Computed values

formula  system  method  remark  result
bare RuAl (110) substrate  Ru atom (in C14H17Ru; bonded to 8 C, and to 2 Al and Ru of the surface) of reacted Ru(EtCp)2 (split into C14H17Ru (on Al and Ru) and H (on Ru)), adsorbate coverage of 1.00 per nm²  r²SCAN on r²SCAN+rVV10 geometries  other products may be lower  Bader charge of Ru (ground state) 0.15 e; Bader charge of Ru (with the core hole, counting its charge) -0.09 e; adsorbate's gain of Bader electrons with the core hole (which overstates the charge transfer) 0.91
gas-phase electron–ZrOF2 collision process yielding the ZrOF⁺ fragment ion, a neutral F atom and 2 free electrons  -  r²SCAN-D4//ωB97X-D3(BJ)  not checked against measurements  thermochemical threshold energy at 0 K 13.65 eV